DFT results

intermetallic TiAl₂Ru₃ (P4/mmm, No. 123)
functional: r²SCAN
ΔH_f: -0.79 eV per atom

L11 PtCu (R3̄m, No. 166)
functional: SevenNet-l3i5 (machine-learned potential)
ΔH_f: -0.15 eV per atom

zirconium hafnium carbide Zr₂HfC₃ (I4/mmm, No. 139)
functional: optB88-vdW
remark: doubtful: it includes the strain energy of another functional's geometry
ΔH_f: -1.07 eV per atom

potassium sodium iodide KNa₃I₄ (Pm3̄m, No. 221)
functional: PET-OMAD-S (machine-learned potential)
ΔH_f: -1.41 eV per atom